Q: What does r2SCAN meta-GGA give for NbCoRu₂ [Amm2]?
A: The elastic constant C11 is 400 GPa, the elastic constant C12 is 153 GPa, the elastic constant C13 is 164 GPa, the elastic constant C22 is 367 GPa, the elastic constant C23 is 186 GPa and the elastic constant C33 is 392 GPa.

Q: What does r2SCAN meta-GGA give for the 193Ir Mössbauer spectrum of Ir2ZnGe [P4/mmm]?
A: The Ir isomer shift δ (vs. Ir metal) is -1.30 mm/s.

Task: estimate the r2SCAN+rVV10 result for Sr₂LaSe₃ [P3̄m1].
Answer: compression modulus 55 GPa

Q: What does r2SCAN+U+rVV10 give for Co₂PuI₈ [P1̄]?
A: The abs(m_spin) on Co (SOC) is 2.53 μB, the abs(m_spin) on Pu (SOC) is 4.38 μB and the total spin magnetic moment with spin-orbit coupling is 9.93 μB per formula unit.

Q: What does r2SCAN meta-GGA give for Y₃Mg₂Sb₃O₁₄ [R3̄m]?
A: The mean atoms-in-molecules (AIM) basin volume for Y is 12.5 Å3, the mean atoms-in-molecules (AIM) basin volume for Mg is 5.1 Å3, the mean atoms-in-molecules (AIM) basin volume for Sb is 8.8 Å3 and the mean atoms-in-molecules (AIM) basin volume for O is 13.8 Å3.

Task: estimate the r2SCAN+rVV10 shifted to the HSE06 gap result for Cs₂NdTmSe₄ [P2/m] (remark: 4f levels left out).
Answer: calculated absorption onset relative to the band gap 0.55 eV, energy at which direct absorption first reaches 10 per micrometre 3.29 eV, direct optical absorption coefficient α at λ = 589 nm 0.00 per μm and theoretical maximum power conversion efficiency of a 0.5 μm thick solar cell from direct absorption 3.9 %

Task: estimate the r2SCAN+rVV10 result for SrCaRhGa [R3m].
Answer: dip position in the reflection spectrum 670 nm and dip reflectivity R_dip 48 %

Task: estimate the r2SCAN meta-GGA result for KNa2GaO3 [Pnma].
Answer: me* 0.40 mₑ

Task: estimate the r2SCAN meta-GGA result for YInSn₂ [P4/mmm] (remark: metallic, and in good metals electrons carry most of the heat).
Answer: bulk-to-shear modulus ratio 2.81, longitudinal speed of sound 3.59 km s⁻¹, S-wave velocity VS 1.76 km s⁻¹, Debye-averaged speed of sound 1.98 km s⁻¹, Debye temperature TD 200 K and minimum phonon thermal conductivity 0.46 W/(m·K)

Task: estimate the r2SCAN meta-GGA result for Ta₂WFe [Fm3̄m].
Answer: Fermi-level DOS projected onto Ta 5d orbitals (per eV per Ta atom) 0.32, Fermi-level DOS projected onto W 5d orbitals (per eV per W atom) 0.49 and Fermi-level DOS projected onto Fe 3d orbitals (per eV per Fe atom) 0.81

Task: estimate the r2SCAN+rVV10 result for Li₄Ce₃Se₈ [R3̄m].
Answer: me* 46.00 mₑ

Q: What does r2SCAN+rVV10 give for Se2Br2 [P21/c]?
A: The dNN(Se–Se) is 2.23 angstrom and the nearest-neighbour Se–Br distance is 2.41 angstrom.

Task: estimate the r2SCAN meta-GGA result for TiVGaC [P3̄m1].
Answer: electron occupation of the 3d subshell per titanium atom 2.8, Ti 3d-band center vs. EF (occupied states) -2.41 eV, electron occupation of the 3d subshell per vanadium atom 3.9, V 3d-band center vs. EF (occupied states) -2.51 eV, electron occupation of the 4s subshell per gallium atom 1.2 and Ga 4s-band center vs. EF (occupied states) -6.20 eV

Q: What does r2SCAN meta-GGA give for LaMgNi₈B₂ [P6/mmm]?
A: The width of the hyperbolic region is 0.00 eV and the interband ε2 averaged over 800–2500 nm is 49.

Q: What does r2SCAN meta-GGA give for La₂Pt₃InSn₄ [P4̄m2]?
A: The interband ε2 averaged over 800–2500 nm is 23.

Task: estimate the r2SCAN+U result for Ac₂NbVO₆ [R3̄].
Answer: magnetic moment on the niobium atom -0.35 μB and magnetic moment on the vanadium atom 2.09 μB

Task: estimate the r2SCAN meta-GGA result for Nb4Ni4Si7 [I4/mmm].
Answer: compression modulus 211 GPa

Task: estimate the r2SCAN meta-GGA result for Y₄Ir₂Au [R3̄m].
Answer: ρλ along the worst axis 17.2 ×10⁻¹⁶ Ω m²

Task: estimate the r2SCAN+rVV10 result for CoVTe₄ [P2/m].
Answer: plasma frequency 2.70 eV, vF,rms 3.24 ×10⁵ m/s, ρλ 24.5 ×10⁻¹⁶ Ω m², lowest plasma frequency ωp 1.57 eV, maximum Drude plasma frequency 3.29 eV and ρλ product along the best axis 17.5 ×10⁻¹⁶ Ω m²

Q: What does r2SCAN+rVV10 give for Rb₂U₃SnS₈ [R3m]?
A: The E_above_hull is 83 meV atom⁻¹, the E_coh is 4.91 eV atom⁻¹, the D_calc is 4.63 g/cm^3 and the formation enthalpy with spin-orbit coupling is -1.503 eV atom⁻¹.

Task: estimate the r2SCAN+rVV10 result for CsCdAlCl₆ [P312].
Answer: me* 0.57 mₑ

Q: What does r2SCAN meta-GGA give for Zr3CoNiAuAl3 [P-6]?
A: The mean atoms-in-molecules (AIM) basin volume for Zr is 14.3 Å3, the mean atoms-in-molecules (AIM) basin volume for Co is 20.4 Å3, the mean atoms-in-molecules (AIM) basin volume for Ni is 24.7 Å3, the mean atoms-in-molecules (AIM) basin volume for Au is 28.8 Å3 and the mean atoms-in-molecules (AIM) basin volume for Al is 11.0 Å3.

Task: estimate the r2SCAN meta-GGA result for Pt₃Ga₂S₂ [R3̄m].
Answer: electron occupation of the 3p subshell per sulfur atom 4.3 and S 3p-band center vs. EF (occupied states) -5.11 eV

Q: What does r2SCAN meta-GGA give for Sc₃AgO [Pm3̄m]?
A: The density of states at the Fermi energy is 0.75 per eV per atom.